Calculated properties

PBEsol run on interstitial O at the asymmetric 52.2° grain boundary (3 -4 0)/(2 -11 10) (Σ75) in bcc Mo, site ranked 88 of 142 from the most stable by a learned potential, 0.67 solute atoms per nm² (remark: not checked against measurements) finished: segregation energy relative to the most stable bulk Mo site (negative = bound) = -0.93 eV